Simulation summary

| Crystal | Space group | Case | Method | Calculated VBM–CBM gap [eV] |
|---|---|---|---|---|
| MgNa2Se2 | Ibam | +2.4% strain applied along the [001] axis | PBE0 | 3.8 |
| Al2CuRh | P4mm | +2% equibiaxial strain in (001), other strain components zero | BLYP | 0.0 |
| GaHgSe2 | I-42m | - | DFT (PBE) | 0.2 |
| CaH2 | P42/nmc | at 16 GPa | DFT (PBE) | 0.0 |
| Co2FeMn | P4/mmm | - | SCAN | 0.0 |
| SnGe4Pb | P3m1 | - | DFT (PBE) | 0.0 |
| PbSnSSe | - | freestanding sheet | AM05 | 1.0 |
| Bi2Y | Cmcm | - | DFT (PBEsol) | 0.0 |